Calculated properties

[transition-state theory on r²SCAN+rVV10] clean Ru(0001), reaction HfCpCl3 → Hf(C5H5)Cl2* + Cl* (HfCpCl3 = trichloro(cyclopentadienyl)hafnium) at a full inhibitor layer of acetylacetone (enol) (bound by Hacac → C5H7O2* + ½ H2; 2.5 per nm²), less one molecule per cell,, 1.57 nm² supercell, gas pressure 10 Pa (remark: not checked against measurements; an unconfirmed saddle; the inhibitors move aside, over an unknown barrier; the product can fall back, so it assumes a further step that takes 1 s; with estimated vibrations): log10 of the net rate per site in s⁻¹, ignoring competing reactions (150 °C) = 4.1, log10 of the net rate per site in s⁻¹, ignoring competing reactions (250 °C) = 3.6, log10 of the net rate per site in s⁻¹, ignoring competing reactions (350 °C) = 0.9
[LAK on r²SCAN geometries] amorphous Ga-Zn oxide (Ga:Zn = 5:1), Ga atom (bonded to 4 O; 3.76 Å from the defect) at an O vacancy holding one H (charge -1; as H on metal; the missing O was bonded to 3 Ga; nearest metals Ga at 1.6 Å, Ga at 1.8 Å, Ga at 2.1 Å, Ga at 3.4 Å and Ga at 3.4 Å) (remark: such values missed their lab check; a learned potential made the glass; metals trap two of the electrons, and in HSE06 such forms are almost never as stable as charge +1): quadrupole coupling C_Q of ⁷¹Ga = 21.4 MHz
[LDA] Hf₀.₅Zr₀.₅O₂ (polar orthorhombic, Pca2_1) co-doped with Gd on 6.25% and Si on 3.12% of cation sites, with charge-compensating vacancies on 1.56% of the O sublattice, stress-free, one Zr₁₅Hf₁₄Gd₂SiO₆₃ SQS, most favourable unconstrained ferroelectric reversal path identified in a cell of 32 f.u. (remark: not checked against measurements): switching barrier = 22.8 meV per formula unit
[scalar-relativistic CCSD(T)] isolated neutral Cu–Ge atom pair, head-on approach along the lowest potential curve found, at the stated c.m. energy (remark: not checked against measurements): distance of closest approach (at 1 eV) = 1.707 Å, distance of closest approach (at 3 eV) = 1.617 Å, distance of closest approach (at 10 eV) = 1.442 Å, distance of closest approach (at 30 eV) = 1.230 Å, distance of closest approach (at 100 eV) = 0.994 Å, distance of closest approach (at 300 eV) = 0.785 Å
[ωB97X-D3(BJ)] TS for the homogeneous vapor-phase exchange of ligands that converts MoOCl₄ and Al(CH₃)₃ into MoO(CH₃)Cl₃ and Al(CH₃)₂Cl, singlet channel, step 2 out of 2: Al-Cl distance (bond that the reaction forms) = 2.17 Å, Al-Cl Mayer bond order (bond that the reaction forms) = 0.83
[r²SCAN+rVV10] CH₄(ads) on clean Ti(0001), adsorbed without dissociation, 0.84/nm² (remark: this method missed its lab check; the slab's magnetism is unchecked; the slab's magnetism is probably much exaggerated): adsorption energy (negative if bound) = -0.13 eV
[RPBE] diffusion of the Si self-interstitial along the Σ5 (310)[001] symmetric tilt grain boundary in fluorite NiSi2 (remark: not checked against measurements; the defect's lowest form includes an antisite, and might come apart): migration barrier (along [001]) = 1.00 eV
[ωB97X-D3(BJ)] gaseous Ni(C2H4)(CO)2⁻, doublet, anion of: dicarbonyl(ethylene)nickel: zero-point energy = 1.860 eV
[PBEsol + Boltzmann transport with a constant mean free path] Nb₃Ru₅B₂ (space group P4/mbm, tetragonal), after r2SCAN structural relaxation (remark: the same calculation in r2SCAN missed its lab check; so anisotropic that a polycrystal's value can lie far from the mean): ordinary weak-field Hall coefficient at 295 K (negative if electron-like) (field along a) = 6.08 ×10⁻¹⁰ m³/C, ordinary weak-field Hall coefficient at 295 K (negative if electron-like) (field along c) = 62.3 ×10⁻¹⁰ m³/C, ordinary weak-field Hall coefficient at 295 K (negative if electron-like) (averaged over directions) = 24.8 ×10⁻¹⁰ m³/C
[r2SCAN] O vacancy near the interface in Hf₀.₅Zr₀.₅O₂/SiO₂/Si(001), 3.7 Å into the amorphous Hf0.5Zr0.5O2 from interface 3, the second interface of SiO2 with Hf0.5Zr0.5O2, at a site bonded to 2 Hf + 1 Zr (remark: one site in one model; shallow levels aren't counted; a lower structure may be missing): stable charge with the Fermi level at the VBM of Si = 2 e, stable charge with the Fermi level at the CBM of Si = 0.00 e
[scalar-relativistic r²SCAN] an isolated pair of neutral Mo and W atoms, lowest electronic state found, spin-unrestricted: expectation value of S² (0.35 Å apart) = 0.00, expectation value of S² (0.4 Å apart) = 2.01, expectation value of S² (0.45 Å apart) = 2.01, expectation value of S² (0.5 Å apart) = 2.01, expectation value of S² (0.6 Å apart) = 2.01, expectation value of S² (0.7 Å apart) = 2.00
[PBEsol] an O vacancy in a stack of monoclinic HfO2(010) between Mo(110) electrodes, 1.6 Å from the electrode's outer plane at interface 1, at a site bonded to 2 Hf + 2 Mo, 9.4×10¹³ per cm² (remark: one site in one model; only its sign was checked against measurements): shift of the electron barrier (positive if the effective work function rises) = 0.03 eV
[r²SCAN on HSE06 geometries] diamond cubic Si, defect pair of As on a lattice site and Pt on a lattice site, charge 0, spin 1/2, about Cs symmetry, nucleus: Si with 4 Si at 2.35 to 2.39 Å, 3.79 Å from the atom with the most spin, mean of 2 alike: net spin on the atom (in its Voronoi cell) = 0.024 electrons
[r2SCAN] low-density non-crystalline InGaZnO₄ (mass density 5.24 g/cm³), Zn atom (bonded to 4 O; 3.31 Å from the defect) at interstitial H (charge -1; as H on metal; nearest metals Zn at 1.6 Å, Zn at 1.7 Å, Ga at 3.0 Å, In at 3.1 Å and Zn at 3.1 Å) (remark: not checked against measurements; a learned potential made the glass; usually not the lowest form at this charge; includes a lasting rearrangement of the glass; without the cell's charged background, about 0.2 eV higher per unit of positive charge; with the core hole its sign may differ): initial-state Zn 1s binding-energy shift (relative to its element's mean in the defect-free film) = -0.11 eV, initial-state Zn 1s binding-energy shift (relative to the same atom without the defect) = 0.34 eV
[ωB97X-D3(BJ)] the transition state of the gas-phase oxidative addition Co(CO)2(NO) + CH3OH → CoH(CH3O)(CO)2(NO), singlet path (remark: spin-contaminated): magnitude of the imaginary frequency = 857 cm-1, total Hirshfeld charge on the first reactant's atoms = 0.22 e, magnitude of the net spin population on the first reactant's atoms = 0.07
[scalar-relativistic LDA] isolated neutral Kr–I atom pair, lowest-energy state found, with respect to the isolated atoms (remark: not checked against measurements): interaction energy (0.7 Å apart) = 957.2 eV, interaction energy (0.8 Å apart) = 583.0 eV, interaction energy (0.9 Å apart) = 367.6 eV, interaction energy (1 Å apart) = 242.1 eV, interaction energy (1.1 Å apart) = 164.8 eV, interaction energy (1.2 Å apart) = 114.1 eV